Computed values

Compound	Space group	Case	Functional	Remark	Result
AlN	F-43m	interstitial Al	r2SCAN with HSE06 band edges	further charges may be stable	unpaired electrons (charge +3) 0.00; unpaired electrons (charge +2) 1; unpaired electrons (charge +1) 0.00
ordered W0.5Mo0.5Se2	P-6m2	F atom occupying a Se lattice site (F_{Se}), site 2i at 2/3 1/3 0.37	r2SCAN+rVV10 with HSE06 band edges	-	unpaired electrons (charge +1) 0.00; unpaired electrons (charge 0) 1; unpaired electrons (charge -1) 0.00
Ca4(CN2)N2	Pnma	Li on Ca's site, site 4c at 0.11 0.25 0.17	r2SCAN with HSE06 band edges	-	unpaired electrons (charge +3) 2; unpaired electrons (charge 0) 1; unpaired electrons (charge -1) 0.00
Tl3SbS3	R3m	Br atom occupying a S lattice site (Br_{S})	r2SCAN+rVV10 with HSE06 band edges	further charges may be stable	unpaired electrons (charge +1) 0.00; unpaired electrons (charge 0) 1
Bi12SiO20 (bismuth silicon oxide)	I23	missing Bi atom (v_{Bi})	r2SCAN with HSE06 band edges	-	unpaired electrons (charge +2) 1; unpaired electrons (charge +1) 2; unpaired electrons (charge -3) 0.00
KTaS5	P21/c	Ta vacancy, site 4e at 0.04 0.07 0.74	r2SCAN with HSE06 band edges	further charges may be stable	unpaired electrons (charge +1) 0.00; unpaired electrons (charge 0) 1
SrTeSe2	Pm	F atom occupying a Se lattice site (F_{Se}), site 2c at 0.51 0.25 0.14	r2SCAN+rVV10 with HSE06 band edges	-	unpaired electrons (charge +1) 0.00; unpaired electrons (charge 0) 1; unpaired electrons (charge -1) 0.00
Cs2Ni3S4	P6_3/mmc	N atom occupying a S lattice site (N_{S}), site 4e at 0 0 0.15	r2SCAN+rVV10 with HSE06 band edges	-	unpaired electrons (charge +1) 0.00; unpaired electrons (charge 0) 1; unpaired electrons (charge -1) 0.00
ScIn(BO3)2	R-3	Mg on In's site	r2SCAN with HSE06 band edges	further charges may be stable	unpaired electrons (charge 0) 1; unpaired electrons (charge -1) 0.00
CaTiTeO6	P312	Al atom occupying a Ti lattice site (Al_{Ti})	r2SCAN with HSE06 band edges	-	unpaired electrons (charge +1) 2; unpaired electrons (charge 0) 1; unpaired electrons (charge -1) 0.00
BaY2Te4	Pnma	interstitial Y	r2SCAN+rVV10 with HSE06 band edges	-	unpaired electrons (charge +3) 0.00; unpaired electrons (charge +2) 1; unpaired electrons (charge +1) 2
corundum (aluminum(III) oxide)	-	Ru atom occupying an Al lattice site (Ru_{Al})	r2SCAN with HSE06 band edges	further charges may be stable	unpaired electrons (charge +2) 3; unpaired electrons (charge +1) 2; unpaired electrons (charge 0) 1; unpaired electrons (charge -1) 0.00; unpaired electrons (charge -3) 0.00